Calculated properties

With DD-r2SCAN, we obtain for a S_O center in monoclinic ZrO2 (space group P21/c) (on the O site with 3 Zr neighbours at a mean 2.09 Å, net spin 0 μB at charge +6 and 1 μB at charge +5, in a metastable form at charge +5) (remark: it has rearranged away from the named sites; one charge is never the lowest (negative U); an unsure charge correction; such values missed their lab check) a vertical absorption energy for exciting an electron from the defect at charge +5 to the conduction band of 2.58 eV.